compound	symmetry	case	method	remark	result
CrOCl	-	sheet, +1.6% biaxial strain in its plane	r2SCAN	-	EA 4.77 eV
trigonal PbGeC2	P3m1, #156	constrained to the PbSiC2 lattice	PBEsol	-	elastic tensor component C33 383.1 GPa; elastic tensor component C44 71.55 GPa; VRH Poisson's ratio 0.274; longitudinal wave velocity of the polycrystalline aggregate 5.741 km s⁻¹; v_t (polycrystal) 3.203 km s⁻¹; Θ_D (elastic) 440.5 K
Mg2SSe	P4/mmm	+1.5% uniaxial strain along [110]	PBE	doubtful	electron effective mass m* 0.31 m_0
rhombohedral La2Au4CdGe	R-3m, #166	+2.4% equibiaxial strain in (10-10)	PBEsol	-	strain energy 5.386 meV atom⁻¹; mean biaxial stress (tension positive) 1.780 GPa